Calculated properties

crystal & case & functional & net restoring force F acting on the recoiling SiF at 101.49 fs [eV/Å] \\
\hline
Si(110) with singly terminated top-layer atoms (4.8 per nm² carrying F instead of H, any others keeping H) & recoil ejection of SiF from the surface, one run with SiF recoiling as a unit at an initial 9.502 eV along the outward normal, bound to the surface by 3 Si–Si bonds, its Si starting 1.29 Å below the uppermost atom, 1.25 nm² supercell at 0 K & r2SCAN molecular dynamics & 0.93 \\